PBEsol run on CdO [P63/mmc], (0001) surface, 9.5 Å film finished: E_vac − E_VBM = 5.4 eV
HSEsol run on MoSeTe [Pnnm], atomically thin sheet, 1 layer finished: E_vac − E_VBM = 5.4 eV
PBEsol+D3(BJ) run on Ga6Te2Se3S [Cm], atomically thin sheet, 1 layer (remark: doubtful) finished: E_vac − E_VBM = 5.4 eV
PBEsol run on AgF2H [R-3m], (11-20) surface, 7.4 Å film finished: E_vac − E_VBM = 6.0 eV
r2SCAN run on beta-UCdO4(010), 7.1 Å film finished: E_vac − E_VBM = 7.1 eV
PBEsol run on InSnI3(110) [C2/m], 12.9 Å film finished: E_vac − E_VBM = 5.3 eV
HSE06 run on In2NAs(110) [Pmc2_1], 6.7 Å film finished: E_vac − E_VBM = 5.6 eV
HISS run on Mg2Al2S2Se3 [P-3m1], sheet, 2 layers finished: E_vac − E_VBM = 5.6 eV
PBEsol run on ordered KHgAs0.5Sb0.5(11-20) [P3m1], 4.7 Å film finished: E_vac − E_VBM = 3.4 eV
HISS run on ordered In0.25Ga0.75P0.75As0.25(11-20) [R3m], 9.9 Å film finished: E_vac − E_VBM = 5.8 eV
HSEsol run on CaMgF4, thin film exposing the (001) face, about 8 Å thick (on the ordered crystal's own axes), with H for the outermost F finished: E_vac − E_VBM = 6.4 eV
HSE06 run on GdCuO3 [Pnma], (100) surface, 12.5 Å film finished: E_vac − E_VBM = 6.7 eV
GAM run on Ag2CdGeSe3Te(010) [Cm], 12.6 Å film finished: E_vac − E_VBM = 5.5 eV
HSE03 run on ordered Hg0.2Zn0.8Te(100) [Imm2], 8.7 Å film finished: E_vac − E_VBM = 5.6 eV
rVV10 run on NiS6F2 [C2/m], atomically thin sheet, 2 layers (remark: not the ground state) finished: E_vac − E_VBM = 5.8 eV
r2SCAN+D3(BJ) run on Hf2Sn3S9Se [Cm], atomically thin sheet, 1 layer finished: E_vac − E_VBM = 6.6 eV
PBEsol+D3 run on ordered Cd0.4Hg0.6Te(100) [Imm2], 4.6 Å film finished: E_vac − E_VBM = 5.2 eV
r2SCAN+D3(BJ) run on HfZrS2Se2 [Cm], sheet, 3 layers (remark: doubtful) finished: E_vac − E_VBM = 6.1 eV
HSE12 run on BaCrO4 (barium chromate(VI)) [I4_1/amd], (110) surface, 8.3 Å film finished: E_vac − E_VBM = 8.2 eV
PBEsol run on InSeO3F(001) [P-1], 6.5 Å film finished: E_vac − E_VBM = 7.0 eV
r2SCAN run on LiTlSe2(110) [I-42d], 8.4 Å film finished: E_vac − E_VBM = 6.2 eV
PBEsol run on YBiO3(0001) [R-3], 19.7 Å film finished: E_vac − E_VBM = 6.2 eV
r2SCAN+D3(BJ)-ATM run on AlGeO3 [P-31m], (11-20) surface, 4.8 Å film finished: E_vac − E_VBM = 7.7 eV
r2SCAN run on ordered Sc0.75In0.25N(100) [I4/mmm], 4.5 Å film finished: E_vac − E_VBM = 4.0 eV
HISS run on RbKNaSb(10-10) [P-3m1], 9.7 Å film finished: E_vac − E_VBM = 2.5 eV
LDA run on TlCl2Br [Cm], sheet, 2 layers (remark: doubtful) finished: E_vac − E_VBM = 7.4 eV
LDA run on CsHSe(010) [P2_1/m], 11.1 Å film finished: E_vac − E_VBM = 4.4 eV
PBEsol run on SnGe2(001) [C2/m], 8.2 Å film, hydrogen-capped finished: E_vac − E_VBM = 4.2 eV
HSEsol+SOC run on SiSn [Pmna], (100) surface, 6.3 Å film, hydrogen-capped (remark: doubtful: this k-mesh is coarse for a metal) finished: E_vac − E_VBM = 5.0 eV
PBEsol run on AlOCl (aluminum oxide chloride), neutral vacant Cl site (Vac_Cl) in a sheet, 24-atom cell (remark: doubtful) finished: E_vac − E_VBM = 5.7 eV
mBEEF run on Fr2RbSb(0001) [P6_3/mmc], 18.0 Å film finished: E_vac − E_VBM = 2.0 eV
rSCAN run on wurtzite-derived beryllium silicon nitride(010), 8.6 Å film finished: E_vac − E_VBM = 6.7 eV